{"compound": "Al2O3 on cation-terminated In0.5Ga0.5As(001)", "system": "Ga atom (bonded to 1 O at 1.89 Å, 1 Cl at 2.26 Å and 2 As at 2.45 to 2.53 Å; bonded to the added Cl; 0.6 Å into the In0.5Ga0.5As from the interface) at a Ga dangling bond (backed by two As and one O) with added Cl (charge 0; 0.1 Å into the In0.5Ga0.5As from the interface) in a stack", "method": "HSE06 ΔSCF", "remark": "atoms' shifts narrowly missed their lab check; one small model of the interface; the alloy is an ordered stand-in", "core-level Ga 2p binding-energy shift (relative to the same atom without the defect) [eV]": 0.55}